* clean (100) face of TiN versus amorphous Si3N4 carrying 4.3 NH2 and 4.3 NH groups per square nanometer, initial uptake of bis(ethylcyclopentadienyl)ruthenium after the inhibitor trimethoxy(phenyl)silane (100 Pa; a full layer wherever it stays), precursor at 10 Pa: transition-state theory on rev-vdW-DF2//r²SCAN+rVV10 (no better than guessing on published processes) (remark: this method missed its lab check on sticking probabilities; first steps on ideal surfaces, not a film's selectivity; one patch of a glass that a learned potential made; the limits are for a further step that takes 1 s or no time; the slab has a lower form; this approach missed its lab check on selectivity; uptake on Si3N4 is rough; uptake on TiN(100) may be too low) lower limit of log10 of the uptake rate on TiN(100) over that on Si3N4 (250 °C) 12.1, lower limit of log10 of the uptake rate on TiN(100) over that on Si3N4 (350 °C) 10.2, upper limit of log10 of the uptake rate on TiN(100) over that on Si3N4 (250 °C) 15.2, upper limit of log10 of the uptake rate on TiN(100) over that on Si3N4 (350 °C) 12.9